Simulation summary

At the r2SCAN+D3(BJ)-ATM+SOC level, AlTaHf in Ima2 shows a V/N of 18 Å3/atom.
At the HSE level, Sr2Ba2AsSbBr2 in P2/m shows a V/N of 39 Å3/atom.